Calculated properties

Ba2OsBiO6 [R-3], +1.5% uniaxial strain along [1-100]
functional: B3LYP
remark: not the ground state
cell volume per atom: 16 A^3/atom

Cl2 Cu1 K1 [I-42d], +1.5% biaxial strain in the (001) plane, other dimensions held
functional: DFT-r2SCAN
E_strained − E_unstrained: 2.633 meV/atom
avg. in-plane stress (+ = tension): 1.119 GPa